First-principles data

| compound | space group | system | functional | remark | E − E(P63/mmc) [meV/atom] |
|---|---|---|---|---|---|
| hexagonal TiSb | P6₃/mmc, no. 194 | input structure: wurtzite (B4) | PET-OMAD-S (machine-learned potential) | - | 405.9 |
| hexagonal FeS | P6̄2c, no. 190 | - | r²SCAN+rVV10 | doubtful: it includes the strain energy of another functional's geometry | -65.19 |